Crystal, System, Method, Remark, Forward activation barrier from the adsorbed reactant [eV]
the reaction Ir(CH2CH)(acac)* → Ir(CH2CH)* + acac* on Ir(100), acac: acetylacetonate, r2SCAN+rVV10//rev-vdW-DF2, the same calculation in rev-vdW-DF2 missed its lab check, 0.94
*CHCHCCH(O)CH2CH2CCH → *CHCHCCH(O)CH2CH2CC + *H over Rh(100), -, optB88-vdW//rev-vdW-DF2, the same calculation in rev-vdW-DF2 missed its lab check, 0.79